Calculated properties

Compound & Space group & Functional & Result \\
\hline
WReS₃Te & #156 & PBE+D3(BJ) & density of states within about 0.2 eV of the Fermi energy 0.348 states/eV per atom; G_Hill 41.43 GPa; E_VRH 101.7 GPa; elastic tensor component C11 209.6 GPa; elastic tensor component C12 38.96 GPa; elastic tensor component C13 19.39 GPa \\
γ′-Fe₃PdN & - & revTPSS & density of states within about 0.2 eV of the Fermi energy 0.739 states/eV per atom; spin polarisation near the Fermi level -68.90 %; largest local spin magnetic moment μ_spin 2.610 μ_B \\